{"compound": "orthorhombic Al₆CoRu₄Fe", "space_group": "Amm2, no. 38", "method": "DFT-r2SCAN", "remark": "not the ground state", "volume [Å³ per atom]": 12.9}
{"compound": "tetragonal Ni₄Pt₄Mg", "space_group": "I4/mmm, no. 139", "method": "vdW-DF2", "volume [Å³ per atom]": 14.9}
{"compound": "C15 Co₂Yb", "system": "point defect Ti_Yb, 12.5% Ti substitution", "method": "DFT-PBEsol", "remark": "4f moments left out", "largest spin moment on one atom [μB]": 0.902}
{"compound": "hexagonal Co₃Nb₄", "space_group": "P6/mmm, no. 191", "method": "DFT-PBEsol", "elastic Debye temperature [K]": 485.0}